DFT results

When ClCrI₂ (space group #12) is calculated with r²SCAN+U+rVV10, the energy of exfoliation is 11.8 meV/Å², the exfoliation energy is 56 meV per atom and the E_exf (lower-energy stacking) is 12.8 meV/Å².

We ran r²SCAN+rVV10 on AlCl₂F (space group #71) and found that its energy of exfoliation is 13.3 meV/Å², its exfoliation energy is 40 meV per atom, its ionisation energy of the monolayer is 8.10 eV, its 1L electron affinity is 1.97 eV and its out-of-plane distance between a layer's outermost nuclei is 3.21 Å.

We ran r²SCAN+U+rVV10 on CaCl₆Fe₂ (space group #12) and found that its energy of exfoliation is 11.2 meV/Å², its exfoliation energy is 45 meV per atom, its E_exf (lower-energy stacking) is 11.9 meV/Å², its ionisation energy of the monolayer is 7.09 eV and its 1L electron affinity is 4.24 eV.

We ran r²SCAN+rVV10 on BrLiSeSr (space group #166) and found that its energy of exfoliation is 11.0 meV/Å², its exfoliation energy is 23 meV per atom, its ionisation energy of the monolayer is 6.88 eV and its 1L electron affinity is 2.98 eV.

When HfTa2Te6 (space group C2/m) is calculated with r²SCAN+rVV10, the energy of exfoliation is 23.0 meV/Å², the exfoliation energy is 95 meV per atom, the E_exf (lower-energy stacking) is 23.9 meV/Å², the N(EF) of the monolayer is 0.48 per eV per atom and the Φ_monolayer is 4.73 eV.

When BiGaSe₃ (space group #40) is calculated with r²SCAN+rVV10, the energy of exfoliation is 13.0 meV/Å², the exfoliation energy is 34 meV per atom and the E_exf (lower-energy stacking) is 16.0 meV/Å².

When O₁₅P₅V (space group #11) is calculated with r²SCAN+rVV10, the energy of exfoliation is 17.2 meV/Å², the exfoliation energy is 28 meV per atom, the ionisation energy of the monolayer is 8.58 eV and the 1L electron affinity is 8.35 eV.

We ran r²SCAN+rVV10 on HfSeTa (space group #129) and found that its energy of exfoliation is 33.5 meV/Å², its exfoliation energy is 68 meV per atom, its N(EF) of the monolayer is 0.64 per eV per atom, its Φ_monolayer is 4.06 eV and its out-of-plane distance between a layer's outermost nuclei is 7.17 Å.

We ran r²SCAN+rVV10 on CuAlTe2 (space group Pm) and found that its energy of exfoliation is 17.5 meV/Å², its exfoliation energy is 73 meV per atom, its ionisation energy of the monolayer is 4.74 eV and its 1L electron affinity is 3.26 eV.

We ran r²SCAN+rVV10 on BiCl₄I (space group #15) and found that its energy of exfoliation is 8.7 meV/Å², its exfoliation energy is 29 meV per atom and its E_exf (lower-energy stacking) is 10.9 meV/Å².

When BTe (space group #166) is calculated with r²SCAN+rVV10, the energy of exfoliation is 17.6 meV/Å², the exfoliation energy is 49 meV per atom and the ionisation energy of the monolayer is 5.11 eV.

When As₂MoO₇ (space group #14) is calculated with r²SCAN+U+rVV10, the energy of exfoliation is 19.9 meV/Å², the exfoliation energy is 43 meV per atom, the ionisation energy of the monolayer is 8.16 eV and the 1L electron affinity is 4.75 eV.

When BrOYb (space group #129) is calculated with r²SCAN+rVV10, the energy of exfoliation is 17.6 meV/Å², the exfoliation energy is 41 meV per atom, the ionisation energy of the monolayer is 7.13 eV and the 1L electron affinity is 6.84 eV.

We ran r²SCAN+rVV10 on FeSe₄Ta (space group #31) and found that its energy of exfoliation is 22.4 meV/Å², its exfoliation energy is 75 meV per atom, its N(EF) of the monolayer is 0.18 per eV per atom, its VB–CB overlap (monolayer) is 0.08 eV and its Φ_monolayer is 5.25 eV.

When ordered RhSI₀.₅Br₀.₅ (space group #8) is calculated with r²SCAN+rVV10, the energy of exfoliation is 17.9 meV/Å², the exfoliation energy is 68 meV per atom, the vacuum level shift ΔE_vac across the layer is 0.51 eV and the out-of-plane distance between a layer's outermost nuclei is 3.13 Å.

When BaCoGa (space group #129) is calculated with r²SCAN+rVV10, the energy of exfoliation is 30.5 meV/Å², the exfoliation energy is 95 meV per atom, the N(EF) of the monolayer is 0.65 per eV per atom, the Φ_monolayer is 2.29 eV and the out-of-plane distance between a layer's outermost nuclei is 4.94 Å.